Simulation summary

formula & space group & system & theory & E$_f$ [eV atom⁻¹] & experiment \\
\hline
O$_2$Zr & Pbcn & no spin & r2SCAN+U & -3.80 & O2Zr (monoclinic, P21/c): formation enthalpy = -3.8 eV/atom (298 K) \\
Cu2RuWO6 & I4/mmm & - & r2SCAN meta-GGA & -1.15 & - \\
HgW4O12 & Im-3m & - & r2SCAN meta-GGA & -2.04 & - \\
In$_2$Mg$_8$Ni & Immm & - & r2SCAN meta-GGA & -0.09 & - \\
YMnTe3 & P-1 & - & r2SCAN+rVV10 & -0.97 & - \\
Cr$_2$O$_6$Sr$_3$ & I4/mmm & - & r2SCAN+U & -2.76 & - \\
Al$_6$BeIn$_2$N$_{10}$Si & P1 & - & HSE06 hybrid DFT & -1.10 & - \\
As$_2$Cu$_2$Zn & P3m1 & - & r2SCAN+rVV10 & 0.03 & - \\
RhSbSe & Pmn2$_1$ & no spin & r2SCAN+rVV10 & -0.63 & - \\
NdO$_6$RbTa$_2$ & Pmma & - & r2SCAN+rVV10 & -3.00 & - \\
Mo$_2$N$_5$Ta & Pca2$_1$ & - & r2SCAN meta-GGA & -0.77 & - \\
C$_3$CoTh$_4$ & Pm$\bar{3}$m & - & r2SCAN meta-GGA & -0.25 & - \\
Ba$_2$HfNbTe$_6$ & P$\bar{1}$ & - & r2SCAN+rVV10 & -1.27 & - \\
Ge$_2$NiTi$_2$ & P2$_1$/m & - & r2SCAN meta-GGA & -0.64 & - \\
GeS$_4$ & P2$_1$ & - & r2SCAN+rVV10 & -0.23 & - \\
S$_2$ScZr & R$\bar{3}$m & - & r2SCAN+rVV10 & -1.88 & - \\